{"formula": "low quartz (SiO2)", "case": "Mg incorporated on the Si sublattice paired with Hf incorporated on the Si sublattice, charge -1, spin 1/2, about C1 symmetry, nucleus: Si with 4 O at 1.58 to 1.62 Å, 4.99 Å from the atom with the most spin", "xc": "r²SCAN on HSE06 geometries", "remark": "HSE06, which gave the structure, may spread the hole too far", "spin-up minus spin-down electron count in the atom's Voronoi cell [electrons]": 0.000}
{"formula": "β-phase Si3N4(0001) at coverages of 6.0 NH2 nm⁻² and 6.0 NH nm⁻²", "case": "reaction N-SiI3* + NH3 → N-SiI2(NH2)* + HI (co-reactant's ligand exchange; following N-H* + SiI4 → N-SiI3* + HI; the grafted Si is bonded to one NH of the surface), simulation cell of area 1.50 nm²", "xc": "transition-state theory on RPBE//r²SCAN+rVV10", "remark": "r2SCAN+rVV10 missed its lab check on barriers", "log10 of the reaction rate per free site (s⁻¹) from the gas phase at 1 Torr and 100 °C": -8.7, "log10 of the reaction rate per free site (s⁻¹) from the gas phase at 1 Torr and 200 °C": -6.6, "log10 of the reaction rate per free site (s⁻¹) from the gas phase at 1 Torr and 300 °C": -5.2, "log10 of the reaction rate per free site (s⁻¹) from the gas phase at 1 Torr and 400 °C": -4.3}
{"formula": "(100) surface of Si0.5Ge0.5 in the 2×1 reconstruction with one H at each end of every dimer", "case": "etch step Cl2(g) → Cl (on the site's neighbour Ge) + Cl (on the site's own Si), with the surface's Si-Ge parted (the first reaction of Cl2 near the Si-Si back bond of (*Ge)(*GeH)(*Si)SiH), at a site with one Si that starts bonded to H at 1.49, Si at 2.36, Ge at 2.40 and Ge at 2.45 Å, 1.22 nm² cell", "xc": "HSE06-D3(BJ)//r²SCAN+rVV10", "remark": "its k-points omit Γ, so the gap may be too wide; one random arrangement of the alloy", "calculated initial thin-slab band gap including surface states [eV]": 2.07, "vacuum-referenced highest occupied eigenvalue of the slab prior to the step [eV]": -5.26, "energy of the lowest unoccupied state of the initial slab, referenced to vacuum [eV]": -3.19, "calculated electronic gap of the thin slab model at the TS geometry, counting surface states [eV]": 1.30, "calculated electronic gap of the thin slab model with surface-bound products, counting surface states [eV]": 2.12}
{"formula": "Ru(10-10) with 1.1 Cl/nm² on the terrace", "case": "etch step *RuOCl2 + *Cl → RuOCl3(g) (the Ru is an adatom, and takes Cl from the terrace), cell area 0.92 nm²", "xc": "RPBE//r²SCAN+rVV10", "remark": "not checked against measurements; its electronic state is in doubt; r2SCAN+rVV10's magnetism here may be an artefact", "reaction energy excluding product desorption [eV]": 0.56}